Crystal & System & Method & B off-centering distance d$_{off}$ [angstrom] \\
\hline
hexagonal GaN & $\mathrm{B_{N}}$ defect, -1 charge state with 1 unpaired e⁻ & DFT-r2SCAN & 0.02 \\